compound  symmetry  case  functional  remark  result
2H graphite (carbon)  -  cobalt at a substitutional site (Co_C) (site 1 of 2), 3.57% Co doping  r2SCAN+rVV10  doubtful: the moment doesn't fit the electron count, so bands are partly filled on this k-mesh  reflectance R at λ = 589 nm 26.30 %; 589 nm refractive index 2.416; imaginary part of the refractive index at 589 nm 1.202; 193 nm refractive index 0.720; imaginary part of the refractive index at 193 nm 0.981
ScHf2Si2  P4/mbm  -  SCAN+rVV10  -  DOS within ~0.4 eV of EF 0.757 states/eV per atom
Rh2PdZn3  P4/mmm  (110) slab, 8.4 Å thick film  PET-MAD-S 1.6 (machine-learned potential)  -  γ_surf 1.68 J m⁻²
La2Rh4CuSn3  P-4m2  neutral vacant rhodium site (Va_Rh) (site 1 of 3), pure-element reservoirs, 30-atom supercell  DFT-PBEsol  -  defect formation energy 1.21 eV